CuAuAl2 (Pmm2)
functional: DFT (r2SCAN)
average atomic basin volume of copper from Bader analysis: 17.2 Å^3
average atomic basin volume of gold from Bader analysis: 25.6 Å^3
average atomic basin volume of aluminum from Bader analysis: 8.4 Å^3

B2 WMo (Pm-3m)
functional: DFT (r2SCAN)
average atomic basin volume of tungsten from Bader analysis: 16.5 Å^3
average atomic basin volume of molybdenum from Bader analysis: 15.0 Å^3

Ba₈As₃P₂ (P2/m)
functional: r2SCAN+rVV10
average atomic basin volume of barium from Bader analysis: 34.4 Å^3
average atomic basin volume of arsenic from Bader analysis: 48.4 Å^3
average atomic basin volume of phosphorus from Bader analysis: 49.0 Å^3

Y2RhSn2 (C2/m)
functional: DFT (r2SCAN)
average atomic basin volume of yttrium from Bader analysis: 17.1 Å^3
average atomic basin volume of rhodium from Bader analysis: 25.8 Å^3
average atomic basin volume of tin from Bader analysis: 30.2 Å^3

RbNaInCl3 (P21/m)
functional: r2SCAN+rVV10
average atomic basin volume of rubidium from Bader analysis: 27.8 Å^3
average atomic basin volume of sodium from Bader analysis: 10.1 Å^3
average atomic basin volume of indium from Bader analysis: 34.4 Å^3
average atomic basin volume of chlorine from Bader analysis: 35.5 Å^3

trititanium pentoxide (P2/c)
functional: r2SCAN+U
average atomic basin volume of titanium from Bader analysis: 7.8 Å^3
average atomic basin volume of oxygen from Bader analysis: 12.8 Å^3

CaY5S6 (C2/m)
functional: DFT (r2SCAN)
average atomic basin volume of calcium from Bader analysis: 12.7 Å^3
average atomic basin volume of yttrium from Bader analysis: 15.4 Å^3
average atomic basin volume of sulfur from Bader analysis: 27.7 Å^3

ordered CaHf₀.₅Zr₀.₅O₃ (P2₁/c)
functional: DFT (r2SCAN)
average atomic basin volume of calcium from Bader analysis: 11.8 Å^3
average atomic basin volume of hafnium from Bader analysis: 9.8 Å^3
average atomic basin volume of zirconium from Bader analysis: 9.9 Å^3
average atomic basin volume of oxygen from Bader analysis: 14.1 Å^3

Cs₃Pb₄Cl₁₂ (Im-3)
functional: r2SCAN+rVV10
average atomic basin volume of cesium from Bader analysis: 40.6 Å^3
average atomic basin volume of lead from Bader analysis: 22.2 Å^3
average atomic basin volume of chlorine from Bader analysis: 34.6 Å^3

iron(II) ultraphosphate (P-1)
functional: r2SCAN+U
average atomic basin volume of iron from Bader analysis: 9.7 Å^3
average atomic basin volume of phosphorus from Bader analysis: 2.9 Å^3
average atomic basin volume of oxygen from Bader analysis: 16.4 Å^3

TiPd₆Cu₂ (C2/m)
functional: DFT (r2SCAN)
average atomic basin volume of titanium from Bader analysis: 9.3 Å^3
average atomic basin volume of palladium from Bader analysis: 15.9 Å^3
average atomic basin volume of copper from Bader analysis: 11.7 Å^3

SrNiUSe3 (Cmcm)
functional: DFT (r2SCAN)
average atomic basin volume of strontium from Bader analysis: 19.3 Å^3
average atomic basin volume of nickel from Bader analysis: 14.6 Å^3
average atomic basin volume of uranium from Bader analysis: 20.6 Å^3
average atomic basin volume of selenium from Bader analysis: 30.3 Å^3

CeSe2Br2 (P-1)
functional: r2SCAN+rVV10
average atomic basin volume of cerium from Bader analysis: 18.7 Å^3
average atomic basin volume of selenium from Bader analysis: 31.8 Å^3
average atomic basin volume of bromine from Bader analysis: 36.4 Å^3

CaIn2O4 (Fd-3m)
functional: DFT (r2SCAN)
average atomic basin volume of calcium from Bader analysis: 13.8 Å^3
average atomic basin volume of indium from Bader analysis: 12.0 Å^3
average atomic basin volume of oxygen from Bader analysis: 15.5 Å^3

Y(IO₃)₃ (P2₁/c)
functional: DFT (r2SCAN)
average atomic basin volume of yttrium from Bader analysis: 12.2 Å^3
average atomic basin volume of iodine from Bader analysis: 17.4 Å^3
average atomic basin volume of oxygen from Bader analysis: 15.1 Å^3

Na5B2P3O13 (P21)
functional: DFT (r2SCAN)
average atomic basin volume of sodium from Bader analysis: 8.7 Å^3
average atomic basin volume of boron from Bader analysis: 1.2 Å^3
average atomic basin volume of phosphorus from Bader analysis: 2.8 Å^3
average atomic basin volume of oxygen from Bader analysis: 16.4 Å^3

Hf₂ZnB₂ (Cmmm)
functional: DFT (r2SCAN)
average atomic basin volume of hafnium from Bader analysis: 13.2 Å^3
average atomic basin volume of zinc from Bader analysis: 17.5 Å^3
average atomic basin volume of boron from Bader analysis: 10.6 Å^3

RbLa(SO₄)₂ (P2/c)
functional: DFT (r2SCAN)
average atomic basin volume of rubidium from Bader analysis: 27.2 Å^3
average atomic basin volume of lanthanum from Bader analysis: 18.1 Å^3
average atomic basin volume of sulfur from Bader analysis: 3.6 Å^3
average atomic basin volume of oxygen from Bader analysis: 17.2 Å^3

La₂Pt₂Te (P4/mbm)
functional: r2SCAN+rVV10
average atomic basin volume of lanthanum from Bader analysis: 20.8 Å^3
average atomic basin volume of platinum from Bader analysis: 25.5 Å^3
average atomic basin volume of tellurium from Bader analysis: 31.8 Å^3

Pd2PtSe4 (Imma)
functional: DFT (r2SCAN)
average atomic basin volume of palladium from Bader analysis: 19.3 Å^3
average atomic basin volume of platinum from Bader analysis: 17.9 Å^3
average atomic basin volume of selenium from Bader analysis: 22.6 Å^3

TiCrNi₁₄ (P4/mmm)
functional: DFT (r2SCAN)
average atomic basin volume of titanium from Bader analysis: 8.7 Å^3
average atomic basin volume of chromium from Bader analysis: 9.7 Å^3
average atomic basin volume of nickel from Bader analysis: 11.1 Å^3

Y₃RhO (Cmcm)
functional: DFT (r2SCAN)
average atomic basin volume of yttrium from Bader analysis: 17.3 Å^3
average atomic basin volume of rhodium from Bader analysis: 34.6 Å^3
average atomic basin volume of oxygen from Bader analysis: 14.3 Å^3

NbNiSi₂ (P4/nmm)
functional: DFT (r2SCAN)
average atomic basin volume of niobium from Bader analysis: 13.8 Å^3
average atomic basin volume of nickel from Bader analysis: 11.6 Å^3
average atomic basin volume of silicon from Bader analysis: 14.8 Å^3

ordered BaSe₀.₅S₀.₅ (R3m)
functional: r2SCAN+rVV10
average atomic basin volume of barium from Bader analysis: 28.6 Å^3
average atomic basin volume of selenium from Bader analysis: 42.3 Å^3
average atomic basin volume of sulfur from Bader analysis: 37.4 Å^3

Ti6Sn2S (P-62m)
functional: DFT (r2SCAN)
average atomic basin volume of titanium from Bader analysis: 13.1 Å^3
average atomic basin volume of tin from Bader analysis: 28.4 Å^3
average atomic basin volume of sulfur from Bader analysis: 19.2 Å^3

TlCuSbSe₃ (P2₁/m)
functional: r2SCAN+rVV10
average atomic basin volume of thallium from Bader analysis: 29.0 Å^3
average atomic basin volume of copper from Bader analysis: 13.0 Å^3
average atomic basin volume of antimony from Bader analysis: 20.4 Å^3
average atomic basin volume of selenium from Bader analysis: 30.0 Å^3

C10H5ClO3 (P-1)
functional: r2SCAN+rVV10
average atomic basin volume of carbon from Bader analysis: 9.0 Å^3
average atomic basin volume of hydrogen from Bader analysis: 5.9 Å^3
average atomic basin volume of oxygen from Bader analysis: 16.9 Å^3
average atomic basin volume of chlorine from Bader analysis: 28.9 Å^3

YPt₃Sb (I4mm)
functional: DFT (r2SCAN)
average atomic basin volume of yttrium from Bader analysis: 15.2 Å^3
average atomic basin volume of platinum from Bader analysis: 21.2 Å^3
average atomic basin volume of antimony from Bader analysis: 22.1 Å^3

CaYAu₄Zn₂ (P4/mmm)
functional: DFT (r2SCAN)
average atomic basin volume of calcium from Bader analysis: 12.0 Å^3
average atomic basin volume of yttrium from Bader analysis: 13.8 Å^3
average atomic basin volume of gold from Bader analysis: 25.0 Å^3
average atomic basin volume of zinc from Bader analysis: 15.2 Å^3

C₂₀H₁₀Cl₆O₂ (P-1)
functional: r2SCAN+rVV10
average atomic basin volume of carbon from Bader analysis: 9.5 Å^3
average atomic basin volume of hydrogen from Bader analysis: 6.1 Å^3
average atomic basin volume of oxygen from Bader analysis: 17.9 Å^3
average atomic basin volume of chlorine from Bader analysis: 28.8 Å^3

ScCoRhGa (F-43m)
functional: DFT (r2SCAN)
average atomic basin volume of scandium from Bader analysis: 9.4 Å^3
average atomic basin volume of cobalt from Bader analysis: 14.2 Å^3
average atomic basin volume of rhodium from Bader analysis: 19.2 Å^3
average atomic basin volume of gallium from Bader analysis: 13.6 Å^3

BaCu₃Ti₄O₁₂ (Im-3)
functional: r2SCAN+U
average atomic basin volume of barium from Bader analysis: 17.7 Å^3
average atomic basin volume of copper from Bader analysis: 9.7 Å^3
average atomic basin volume of titanium from Bader analysis: 6.9 Å^3
average atomic basin volume of oxygen from Bader analysis: 11.4 Å^3